Simulation summary

With harmonic transition-state theory on rev-vdW-DF2, we obtain for the reaction CH3N(C)CH2CHNC* → CH3N(C)CH2CH* + CN* on Al/Co-terminated CoAl(110) (remark: this method missed its lab check on barriers; the program warned about an electronic state) a common logarithm of the rate constant of the back reaction in s⁻¹ per site, at 300 °C and unit coverages of 2.1. Calculations on a substitutional Si impurity at the N site in BN (F-43m, no. 216) (-1 charge state, 1 × 10²⁰ defects per cm³, excluding phonon scattering by free carriers) with r2SCAN + T-matrix and Boltzmann transport (remark: this method missed its lab check on dopants that give free carriers; the defect's scattering is probably a little low) yield a κ_L at 200 K of 999 W m-1 K-1, a κ_L at 400 K of 360 W m-1 K-1 and a κ_L at 600 K of 273 W m-1 K-1. With harmonic transition-state theory on RPBE//rev-vdW-DF2, we obtain for CNH dissociation into NH and atomic C on the Al-terminated (001) surface of θ-CuAl2 a log10 k_fwd (s⁻¹) at 200 °C of 3.3, a log10 k_fwd (s⁻¹) at 300 °C of 5.0, a log10 k_fwd (s⁻¹) at 400 °C of 6.3 and a common logarithm of the rate constant of the back reaction in s⁻¹ per site, at 300 °C and unit coverages of -7.5. With r2SCAN, we obtain for cleavage on the (100) plane of RuSi (Pm-3m, no. 221) (split across an interplanar gap of 1.46 Å, exposing ruthenium on one face and silicon on the opposite face) (remark: r2SCAN probably overstates the clean faces' magnetism) an energy per unit area to pull the two half-crystals rigidly apart by 0.15 Å of 0.223 J/m², an energy per unit area to pull the two half-crystals rigidly apart by 0.3 Å of 0.737 J/m², an energy per unit area to pull the two half-crystals rigidly apart by 0.45 Å of 1.350 J/m², an energy per unit area to pull the two half-crystals rigidly apart by 0.49 Å of 1.525 J/m², an energy per unit area to pull the two half-crystals rigidly apart by 0.6 Å of 1.989 J/m² and an energy per unit area to pull the two half-crystals rigidly apart by 0.8 Å of 2.785 J/m². Calculations on Gd-doped wurtzite AlN with Gd on 8.33% of cation sites ((0001) film, in-plane biaxial strain -1%, a single quasi-random Al44Gd4N48 configuration) with r2SCAN (remark: not checked against measurements) yield a c-axis longitudinal speed of sound under open-circuit conditions of 9.74 km/s. Calculations on the surface reaction CH3C(O)CHC(CH2)O_ads → CH2C(O)CHC(CH2)O_ads + H_ads on single-crystal Mo(111) with RPBE//rev-vdW-DF2 yield an activation energy (E_a) relative to the adsorbed reactant state of 0.35 eV. With ωB97X-D3(BJ), we obtain for the transition state of the gas-phase silylation Nb((CH3)3CN)(N(CH3)2)3 + SiH4 → Nb((CH3)3CN)(N(CH3)2)2(SiH3) + HN(CH3)2 (singlet-state reaction) a length of the developing hydrogen–nitrogen bond of 1.20 Å and a Mayer bond order of the forming H-N bond of 0.46. Calculations on a Ru atom (in C8H10O2Ru; bonded to 6 C, and to 2 Al of the surface) of reacted tricarbonyl(2,3-dimethylbutadiene)ruthenium (split into C8H10O2Ru (on Al and Ru) and CO (on Ru)) on bare RuAl(110) surface (adsorbate coverage of 1.00 per nm²) with r2SCAN on r2SCAN+rVV10 geometries (remark: other products may be lower) yield a ground-state Bader charge of Ru of 0.07 e, a Bader charge on core-ionised Ru, counting the hole's positive charge of -0.19 e and a Bader electrons gained by the adsorbate upon core-hole creation (overestimates the charge transfer) of 0.91.